DFT results

* silicon-rich hydrogenated amorphous silicon nitride (SiN:H) with 13% H (modelled as Si52N56H16), reaction Si-Si + H2O → Si-OH + H-Si of one molecule with one Si-Si bond, at one 2.6 Å bond picked for a low transition state, with the attacked Si bonded to 2 N and 2 Si, and the leaving Si to 1 N and 3 Si at angles of 109°, 112° and 126° to the bond: r2SCAN+rVV10 (remark: the glass is a bond-switching model) zero-point contribution to the precursor-state energy (referenced to the gas-phase molecule and pristine glass) 0.08 eV, ZPE correction to the barrier measured from the separated reactants (free gas and empty glass) -0.01 eV, zero-point contribution to the energy of reaction (referenced to the isolated molecule and pristine glass) 0.06 eV
* monoclinic (P21/c) ZrO2 with Gd on 12.5% of the cation sites, Si on 6.25% of the cation sites and compensating vacancies on 3.12% of the O sites, stress-free, one quasi-random Zr26Gd4Si2O62 cell: DFT (LDA) (remark: not checked against measurements; the polar phase is strongly distorted) total energy difference with respect to the polar Pca2_1 polymorph 10.5 meV per formula unit
* gaseous [NbEt5]2: PBE0-D3(BJ) r_min(Nb–C), centre to ligand 2.163 Å, longest Nb-C bond length, centre to ligand 2.210 Å, intrinsic atomic orbital charge on the central Nb 1.30 e, q(Nb) of the central atom from Bader analysis 2.05 e, separation of the two central atoms 5.810 Å
* amorphous In-Ga-Zn oxide (In:Ga:Zn = 4:1:1), In atom (bonded to 6 O; 2.97 Å from the defect) at interstitial H (charge -1; as a hydroxyl; nearest metals In at 2.5 Å, Zn at 2.6 Å, In at 2.7 Å, In at 2.7 Å and In at 3.0 Å): HSE06 on r2SCAN geometries (remark: such values missed their lab check, which had only other elements; a learned potential made the glass; it may ionize in a larger cell; metals trap two of the electrons, and in HSE06 such forms are almost never as stable as charge +1) C_Q(¹¹⁵In) -125 MHz
* 4H-SiC (space group P63mc), interstitial H, in its lowest form at each charge: DFT-HSE06 (remark: not checked against measurements) formation energy change ΔE_form at the VBM for defect charge +1 and a -1.5% hydrostatic change in cell volume 42 meV, formation energy change ΔE_form at the VBM for defect charge +1 and a +1.5% hydrostatic change in cell volume -41 meV, ΔE_form (-2% biaxial strain, (001) plane, q = +1, EF at VBM) 153 meV, ΔE_form (+2% biaxial strain, (001) plane, q = +1, EF at VBM) -2 meV, formation energy at -1% strain under [100] uniaxial stress relative to the unstrained crystal, charge state +1, energetically most favourable orientation, Fermi level at the valence band maximum 62 meV, formation energy at +1% strain under [100] uniaxial stress relative to the unstrained crystal, charge state +1, energetically most favourable orientation, Fermi level at the valence band maximum -19 meV
* bare Mo(110) surface, ordered monolayer of the alkyne C10H18 (R-C≡CH → RCC* + ½ H2, R = octyl), grafting density 4.09 molecules/nm², 2 per simulation cell: optB88-vdW on rev-vdW-DF2 geometries (remark: not checked against measurements) SAM formation energy per molecule vs the unfunctionalized surface and gas-phase precursor (negative if exothermic) -4.07 eV
* amorphous Si3N4 with 4.3 NH2 and 4.3 NH per nm², bis(dimethylamino)dimethylsilane adsorbed, 1.16 nm² cell: r2SCAN+rVV10 (remark: one patch of a glass that a learned potential made; the slab has a lower form) minimum N(molecule)–H(surface) distance 2.31 Å, total Bader charge of the adsorbed molecule -0.01 e
* the reaction NH* + O* → OH* + N* on Ni-terminated δ-Ni2Si(100) (axes b < a < c): harmonic transition-state theory on optB88-vdW//rev-vdW-DF2 (remark: the same calculation in rev-vdW-DF2 missed its lab check on barriers) log10 of the forward rate constant in site⁻¹ s⁻¹ at 200 °C and unit coverages 5.5, log10 of the forward rate constant in site⁻¹ s⁻¹ at 300 °C and unit coverages 6.8, log10 of the forward rate constant in site⁻¹ s⁻¹ at 400 °C and unit coverages 7.7, log10 kb (s⁻¹ per site, unit coverages) at 300 °C 10.9
* hydroxylated m-ZrO₂(1̄11) with 4.5 bridging OH/nm², reaction [C4H11O3P]* + Ru(tmm)(CO)3 → [C4H11O3P]Ru(tmm)(CO)2* + CO (Ru(tmm)(CO)3 = tricarbonyl(trimethylenemethane)ruthenium) at a full inhibitor layer of butylphosphonic acid (bound by BuPO3H2 + OH* → PC4H10O3* + H2O; 4.5 per nm²), less one molecule per cell,, supercell area of 1.33 nm²: r2SCAN+rVV10 (remark: not checked against measurements; from a constrained structure, not a true saddle; the reference layer relaxed to a lower form) TS energy relative to separated reactants 1.85 eV, transition-state energy relative to the adsorbed state 2.44 eV
* a-InGaZnO₄ cooled at a rate of 3 × 10¹² K/s, O atom (bonded to 1 In, 1 Ga and 2 Zn; 2.74 Å from the defect) at an O vacancy holding one H (charge +1; as H on metal; the missing O was bonded to 2 Ga and 1 Zn; nearest metals Ga at 1.8 Å, Ga at 2.0 Å, Zn at 2.7 Å, Zn at 2.9 Å and Zn at 3.2 Å): DFT-r2SCAN (remark: such values missed their lab check; a learned potential made the glass; the sign means little, as η is near 1) ¹⁷O NMR quadrupolar coupling parameter C_Q 2.53 MHz, η (EFG) 0.94
* SiO₂(101) surface (α-cristobalite) bearing 4.9 OH/nm² as single silanols, reaction O-Mo(NtBu)2(NMe2)* + H → O-Mo(NtBu)2* + HNMe2 (ligand's removal by a hydrogen atom; following O-H* + Mo(NtBu)2(NMe2)2 → O-Mo(NtBu)2(NMe2)* + HNMe2; the grafted Mo is bonded to one O of the surface), surface supercell of 1.63 nm²: r2SCAN+rVV10 ZPE correction to the transition state energy, referenced to the separated reactants 0.15 eV, difference in zero-point energy between the separated products and the separated reactants (products minus reactants) 0.26 eV
* Rh(CH₂CHCH)(CO)₂* → Rh(CO)₂* + CH₂CHCH* on Rh(111) precovered with 9.9 O atoms/nm², A = 1.01 nm²: rev-vdW-DF2 (remark: this method puts whole depositions too far uphill; the layer rearranges into a higher form than its reference, and a lower one may exist; the search may have missed a lower arrangement of the layer) ΔE_rxn (species adsorbed separately) -0.08 eV